Calculated properties

compound  symmetry  system  observed  theory  remark  result
HfSiTe  -  sheet  -  WC  -  lowest zone-center optical phonon frequency (negative if imaginary) 59.49 cm^-1
CoCu₂Ni  No. 8  -  -  SevenNet-l3i5 (machine-learned potential)  -  lowest zone-center optical phonon frequency (negative if imaginary) 120.8 cm^-1
L10 AuAg  P4/mmm  -1.5% uniaxial strain along [100]  -  EAM (force field)  -  lowest zone-center optical phonon frequency (negative if imaginary) 96.07 cm^-1
SnCuO2  Pm  -  -  MACE-MPA-0 (machine-learned potential)  -  lowest zone-center optical phonon frequency (negative if imaginary) 55.79 cm^-1
YSc₆InN₈  No. 65  -  -  PET-OMAD-S (machine-learned potential)  -  lowest zone-center optical phonon frequency (negative if imaginary) 130.9 cm^-1
zinc-blende HgSe  No. 216  +2.4% isotropic strain within the (001) plane  -  LDA  doubtful: differences from other cells or methods may come from unequal k-meshes, smearings or other settings  lowest zone-center optical phonon frequency (negative if imaginary) 127.0 cm^-1
ScZnInO₄  No. 160  +3% isotropic strain within the (0001) plane  -  PBEsol  -  lowest zone-center optical phonon frequency (negative if imaginary) 82.26 cm^-1; direction-averaged optical dielectric constant 4.791; static refractive index n(0) averaged over directions 2.189
ordered In₀.₅Ga₀.₅As  No. 156  -  -  LDA  -  lowest zone-center optical phonon frequency (negative if imaginary) 43.51 cm^-1
CoZn  No. 187  -  -  CHGNet 0.3.0 (machine-learned potential)  -  lowest zone-center optical phonon frequency (negative if imaginary) 105.3 cm^-1
In₂Ga₃N₂As₃  No. 44  -  -  PET-OMAD-S (machine-learned potential)  -  lowest zone-center optical phonon frequency (negative if imaginary) 43.89 cm^-1
ordered In₀.₅Sc₀.₅N  No. 123  -  -  PET-MAD-S 1.6 (machine-learned potential)  -  lowest zone-center optical phonon frequency (negative if imaginary) 169.5 cm^-1
CuGaPCl  R3m  +1.5% uniaxial strain along [0001]  -  PET-MAD-S 1.6 (machine-learned potential)  -  lowest zone-center optical phonon frequency (negative if imaginary) 43.23 cm^-1
RuGeO₄  No. 65  -  -  SevenNet-l3i5 (machine-learned potential)  -  lowest zone-center optical phonon frequency (negative if imaginary) 106.0 cm^-1
LaPt₂GePb  No. 25  -  -  PET-MAD-S 1.6 (machine-learned potential)  -  lowest zone-center optical phonon frequency (negative if imaginary) -51.28 cm^-1
FeZn₃C₄  No. 71  -  -  SevenNet-0 (machine-learned potential)  doubtful: it relaxed to a cell whose proportions differ from the given one's by over 8%  lowest zone-center optical phonon frequency (negative if imaginary) -152.1 cm^-1
ScBiO₂Te  No. 107  -2% isotropic strain within the (110) plane  -  PBEsol  -  lowest zone-center optical phonon frequency (negative if imaginary) 59.67 cm^-1
B2 ScRu  Pm-3m  -3.6% uniaxial strain along [001]  -  WC  -  lowest zone-center optical phonon frequency (negative if imaginary) 218.0 cm^-1
α-quartz SiO2  P3221  -0.5% biaxial strain in the (0001) plane  unstrained SiO2 (quartz, P3121): refractive index 1.552 (single crystal, at 515 nm), size of the birefringence 0.009 (approximate value); unstrained SiO2 (α-quartz, P3121): electronic permittivity 2.4  PBE  -  lowest zone-center optical phonon frequency (negative if imaginary) 112.5 cm^-1; direction-averaged optical dielectric constant 2.429; static refractive index n(0) averaged over directions 1.559; linear birefringence (e-ray index minus o-ray index) 0.010
ZrTiN₂Cl₂  No. 25  -  -  PBE+D3(BJ)  -  lowest zone-center optical phonon frequency (negative if imaginary) 78.15 cm^-1
HgZnSeTe  No. 160  +2.4% isotropic strain within the (0001) plane  -  Stillinger-Weber (force field)  -  lowest zone-center optical phonon frequency (negative if imaginary) 56.15 cm^-1
Zr3GeO8  P4/mmm  -  -  r2SCAN  -  lowest zone-center optical phonon frequency (negative if imaginary) -360.9 cm^-1
hcp Ag  -  -  -  PET-OMat-S (machine-learned potential)  -  lowest zone-center optical phonon frequency (negative if imaginary) 66.01 cm^-1
MoSSe  No. 164  -1.5% isotropic strain within the (0001) plane  -  MACE-MPA-0+D3(BJ) (machine-learned potential)  -  lowest zone-center optical phonon frequency (negative if imaginary) 19.00 cm^-1
Y₂AgGa  No. 123  -  -  PBEsol  -  lowest zone-center optical phonon frequency (negative if imaginary) 96.62 cm^-1